Calculated properties

Zn5Cu4 in I4/mmm, on the lattice of Au5Cu4
functional: r2SCAN meta-GGA
density of states N(E) averaged over approximately E_F ± 0.2 eV: 0.243 states/eV per atom

KInC2O6 in R-3, +1.6% biaxial strain in the (0001) plane
functional: HISS
volume per atom: 13.2 Å^3/atom

Cs3F2Cl in P-3m1
functional: DFT (PBEsol)
compression modulus: 21 GPa

RhCu2In in P4/mmm, +1.2% uniaxial strain along [001]
functional: HSE06 hybrid DFT
density of states N(E) averaged over approximately E_F ± 0.2 eV: 0.184 states/eV per atom
Fermi-surface average of v_F: 8.027 10⁵ m/s
strain energy per atom: 0.744 meV per atom
longitudinal stress in uniaxial tension (+) or compression (−): 1.611 GPa